We ran PBEsol on orthorhombic intermetallic Co7Ni5 (Pmm2, orthorhombic) (uniaxially strained by +2% along [001]) and found that its density of states within about 0.4 eV of the Fermi level is 1.149 states/eV per atom, its spin polarisation near the Fermi level is -62.55 %, its largest spin moment on one atom is 1.697 μB, its energy relative to the unstrained cell is 2.611 meV/atom and its uniaxial stress, positive in tension is 3.902 GPa.
When trigonal Sn9C7 (tin carbide) (P3m1, trigonal) is calculated with TM, the density of states within about 0.4 eV of the Fermi level is 0.278 states/eV per atom.
When monoclinic Al2BiO5 (aluminum bismuth oxide) (C2/c, monoclinic) (lattice fixed to that of In2BiO5) is calculated with AM05, the density of states within about 0.4 eV of the Fermi level is 0.432 states/eV per atom.
When hexagonal ordered Hf1.5Ti0.5CS (P-6m2, hexagonal) is calculated with PBEsol, the density of states within about 0.4 eV of the Fermi level is 0.227 states/eV per atom and the energy relative to the P3m1 order is 2.086 meV/atom.
We ran LAK on orthorhombic TiCoSi (titanium cobalt silicide) (Pnma, orthorhombic) and found that its density of states within about 0.4 eV of the Fermi level is 0.682 states/eV per atom.
We ran r2SCAN on TiRh4Zn2Ge (P4/mmm) (P4/mmm order with 100% unlike pairs) and found that its density of states within about 0.4 eV of the Fermi level is 0.315 states/eV per atom.
When triclinic Si6CSn4Ge (P1, triclinic) (under an applied pressure of 6 GPa) is calculated with optB86b-vdW, the density of states within about 0.4 eV of the Fermi level is 0.094 states/eV per atom.
We ran vdW-DF-cx on trigonal W3TaSSe7 (P3m1, trigonal) (under uniaxial strain of -1.5% in the [11-20] direction, other dimensions fixed) and found that its density of states within about 0.4 eV of the Fermi level is 0.202 states/eV per atom.
When IrTl2SbO8 (Cmmm) is calculated with r2SCAN, the density of states within about 0.4 eV of the Fermi level is 0.124 states/eV per atom, the spin polarisation near the Fermi level is 31.92 % and the largest spin moment on one atom is 1.077 μB.
We ran r2SCAN on monoclinic VFe5S8 (vanadium iron sulfide) (Pm, monoclinic) and found that its density of states within about 0.4 eV of the Fermi level is 0.657 states/eV per atom.
We ran r²SCAN+rVV10 on Zr3TaSe8 (R-3m) and found that its density of states within about 0.4 eV of the Fermi level is 0.319 states/eV per atom.
When rhombohedral intermetallic W6Cu7 (R-3m, rhombohedral) is calculated with r2SCAN, the density of states within about 0.4 eV of the Fermi level is 0.667 states/eV per atom, the shear modulus (Hill average) is 82.02 GPa, the Young's modulus (Hill average) is 222.5 GPa, the elastic constant C11 is 352.2 GPa, the elastic constant C12 is 247.0 GPa and the elastic constant C13 is 168.0 GPa.